First-principles data

Within HSE06, a-Ge₀.₁₄Si₀.₁₇Sb₀.₂₅Te₀.₀₉₂Se₀.₃₄₈ (remark: a learned potential made the glass) is found to have a theoretical gap without tail states of 1.62 eV.

Within HSE06, amorphous Ge29.5As20Se50.5 (remark: a learned potential made the glass) is found to have a theoretical gap without tail states of 1.97 eV.

a-Si₀.₀₈As₀.₄₅Te₀.₄₇ was studied in HSE06 (remark: a learned potential made the glass), where its theoretical gap without tail states equals 1.43 eV.

a-Ge₀.₀₇As₀.₂₁S₀.₇₂ was studied in r2SCAN+D3 (remark: a learned potential made the glass), where its theoretical gap without tail states equals 2.32 eV.